Simulation summary

Calculations on rhombohedral Ca2LaC2 (space group R-3m) (keeping the Ca2LaN2 lattice) with r²SCAN+D3(BJ) yield a lowest zone-centre optic mode frequency (negative when imaginary) of -52.83 cm^-1. With PET-OMAD-S (machine-learned potential), we obtain for SnGe5Pb2 (space group Cmm2) (remark: without LO-TO splitting) a highest phonon wavenumber at q = 0 (without LO–TO splitting) of 231 cm^-1. With PET-MAD-S 1.6+D3(BJ) (machine-learned potential), we obtain for monoclinic In4BAsP2Sb2 (space group Cm) a K_0 of 63 GPa. Calculations on rhombohedral zirconium disulphide (space group R-3m) (under biaxial strain of -1.5% in the (0001) plane) with GW (G₀W₀@r²SCAN) yield a computed electronic band gap of 1.67 eV. Experimentally, unstrained ZrS2 (P-3m1) has a band gap of 1.7 eV. With vdW-DF3-opt2, we obtain for tetragonal lead disulfide (space group P4_2/mnm) a lowest zone-centre optic mode frequency (negative when imaginary) of -88.82 cm^-1. With rVV10, we obtain for monoclinic ZrSn2S6 (space group C2/m) a volume of 23.6 Å³/atom. With r²SCAN, we obtain for rhombohedral lanthanum gallium oxide (under biaxial strain of +3.6% in the (0001) plane) a lowest zone-centre optic mode frequency (negative when imaginary) of 76.48 cm^-1, a mean high-frequency relative permittivity of 4.731, a n_avg (long-wavelength limit, mean over directions) of 2.175 and a n_e − n_o of -0.075. With r²SCAN, we obtain for orthorhombic CuZn2Si (space group Pmm2) (keeping the CuZn2Al lattice) a mean density of states in a window of roughly ±0.2 eV centred on E_F of 0.323 states/eV per atom, a polarization-averaged intraband plasma energy of 8.266 eV and an orientation-averaged ρλ product of 8.037 10⁻¹⁶ Ω m².